Simulation summary

Q: What does r2SCAN give for Pd4Au3Ga2 in C2/m?
A: The density of states at the Fermi level with spin-orbit coupling is 0.28 per eV per atom.

Task: estimate the r2SCAN result for CaPt5Sn2 in Immm.
Answer: unscreened Drude plasma energy 3.77 eV, lowest bare plasma energy over all polarisations 2.78 eV, lowest-energy plasmon 12.67 eV, quasi-static Q_LSPR (−ε_1/ε_2) at 633 nm 0.19, α_s (opaque sample) 39 % and daylight transmittance of a 10 nm film 21 %

Q: What does r²SCAN+rVV10 give for CaPaUS6 in P-31c?
A: The calculated band-gap energy is 1.1 eV.

Task: estimate the r2SCAN result for Na2Ca2F7 in P-4m2.
Answer: effective mass of holes in the a–b plane 26 mₑ and c-axis hole mass m_h,c 7.8 mₑ

Q: What does r2SCAN give for CuNiCo4Se8 in F-43m?
A: The 450 nm reflectance is 44 %, the 550 nm reflectance is 47 %, the 633 nm reflectance is 49 % and the 650 nm reflectance is 48 %.

Q: What does r2SCAN give for Hf2NbPt in P4/mmm?
A: The 450 nm reflectance is 54 %, the 550 nm reflectance is 59 %, the 633 nm reflectance is 61 % and the 650 nm reflectance is 62 %.

Task: estimate the r2SCAN result for TiV2Pd9 in P4/mmm.
Answer: minimum V–Pd interatomic distance 2.72 Å, shortest Pd–Pd distance 2.74 Å and minimum Ti–Pd interatomic distance 2.74 Å

Q: What does r2SCAN give for CaPtGa2 in Cmcm?
A: The E_form is -0.9 eV/atom.